Computed values

compound	symmetry	case	functional	result
Ge2Sc2Te5	P-3m1	Sn substituting for Sc, 1 in 8	rev-vdW-DF2	a-axis length 4.180 angstrom; unit-cell edge length c 17.08 angstrom; mean dopant-site bond length (CN = 6) 3.107 angstrom; change in average atomic volume 0.638 %
trigonal Hg2SSe	P3m1	cadmium on the mercury site (site 3 of 6), sublattice concentration 1/18	PBEsol	substitutional energy -0.86 eV
orthorhombic Ag5Cl3Br2	Immm	-	SevenNet-0 (machine-learned potential)	atomic volume 23.4 Å3/atom
trigonal In3GaTeSe3	P3m1	-	MACE-MPA-0+D3(BJ) (machine-learned potential)	bulk modulus B 28 GPa
monoclinic InGa2Al3As6 (010) surface	Cm	6.1 Å thick film	HSE06@PBE	theoretical Eg^dir 1.055 eV
orthorhombic In3Ga2P3As2 (100) surface	Imm2	8.3 Å thick film	RPBE	EA 3.64 eV
trigonal Ti3AlN4 (11-20) surface	P3m1	8.0 Å thick film	rev-vdW-DF2	E_vac − EF 3.71 eV
Pb2ZrTiO6	P4mm	N substituting for O (next to 1 Ti), 4.17% N	PBEsol	a-axis length 5.627 angstrom; unit-cell edge length c 4.274 angstrom; avg. dopant–NN distance 1.877 angstrom; change in average atomic volume -0.014 %